Calculated properties

tetragonal RbKSc2P2O (space group I4mm) by SevenNet-l3i5 (machine-learned potential) → lowest zone-center optical phonon frequency (negative if imaginary) 66.75 1/cm
rhombohedral Ba3PtPd8 (space group R-3m) by PET-OMAD-S (machine-learned potential) → lowest zone-center optical phonon frequency (negative if imaginary) 61.93 1/cm